Simulation summary

Crystal, Case, Theory, Remark, Result
a free-standing (100) film of 6 cation layers cut from antipolar orthorhombic (Pbca) Hf0.5Zr0.5O2, "indexed on a 10.0 × 5.2 × 5.1 Å cell, Hf and Zr in alternate planes, bare", HSE06 on r²SCAN+rVV10 geometries, not checked against measurements, surface energy γ (mean of both faces) 1.84 J m⁻²; relative energy ΔE referenced to monoclinic P21/c bulk 563.9 meV per cation; bulk energy of the parent phase with respect to monoclinic P21/c bulk 55.4 meV per cation; magnitude of the vacuum potential step across the slab 0.00 eV
free-standing (101) slab of tetragonal (P42/nmc) HfO2 with 5 cation layers, "indexing cell 3.6 Å × 3.6 Å × 5.2 Å, HF uptake of 4 per 45 Å² per side", r²SCAN+rVV10, not checked against measurements; it may have no barrier to the lower form; only metastable, "surface energy γ (mean of both faces, relative to the crystal and free HF at 0 K) -0.95 J m⁻²; formation energy relative to monoclinic P21/c bulk and gas-phase HF at 0 K -138.2 meV per cation; reaction energy per HF taken up by the bare film (negative if exothermic) -1.751 eV; relative energy (vs. this slab's lowest-energy structure found) 11 meV per cation"
a free-standing (111) film of 2 cation layers cut from monoclinic (P21/c) ZrO2, with 4 H2O taken up on each face per 49 Å² cell, PBEsol on r²SCAN+rVV10 geometries, the same calculation in r2SCAN+rVV10 missed its lab check, "surface energy γ (mean of both faces, relative to the crystal and free H2O at 0 K) -0.23 J m⁻²; reaction energy per H2O taken up by the bare film (negative if exothermic) -1.146 eV"